Computed values

compound & symmetry & functional & result \\
\hline
Ce3Ni2B2N3 & I4/mmm, no. 139 & r2SCAN & logarithmic derivative of the magnetic moment with respect to volume 2.81; K 157 GPa \\
GdCuSnSe2S & Cmcm, no. 63 & r2SCAN & magnetic moment per atom 0.00 μ_B/atom \\